According to ωB97X-D3(BJ), an intermediate of the gas-phase oxidative addition Rh(C2H4)Cp + H2 → RhH2(C2H4)Cp (2S+1 = 1, both reactant-side and product-side bonds present) has an entropy difference ΔS vs. free reactants (298 K, 1 bar) of -124.4 J/(mol K) and a Hirshfeld partial charge summed over the first reactant's atoms of 0.02 e.
At the rev-vdW-DF2 level, RuOF4 adsorbed on Ru(0001) (remark: this method missed its lab check) shows an adsorption energy E_ads (negative = bound) of -4.61 eV and an E_form using solid Ru and HF, H2O and H2 gases as references of 0.11 eV.